First-principles data

compound & space group & case & functional & result \\
\hline
tetragonal ordered Cs0.5Li0.5I & P4/nmm, No. 129 & (100) slab, 11.0 Å film & DFT (PBEsol) & IP 5.85 eV \\
tetragonal CoPt4 & I4/m, No. 87 & (110) slab, 12.9 Å film & hybrid DFT (HSE06) & DOS near EF (about ±0.2 eV) 0.391 states/eV per atom; spin polarisation near the Fermi level -18.05 %; max. atomic spin moment ms 2.526 μB \\